Computed values

Ga8AlInAs10 (space group P-4)
functional: PBE+D3(BJ)
remark: doubtful: it includes the strain energy of another functional's geometry
energy of mixing from Ga4AlAs5 and Ga4InAs5 in the I-4 structure: 2.429 meV/atom